{"formula": "Y3Ru2Ge7", "sg": "Cmmm", "xc": "DFT (r2SCAN)", "d_NN(Ru–Ge) [Å]": 2.39, "d_NN(Y–Ge) [Å]": 3.02}